First-principles data

Crystal  Space group  Theory  Remark  Energy of mixing from In5AlNP5 and Ga5AlNP5 in the Cm structure [meV/atom]
In4GaAlNP5  Cm, no. 8  PET-MAD-S 1.6 (machine-learned potential)  doubtful: the cell and its end members may not have kept one structure  56.47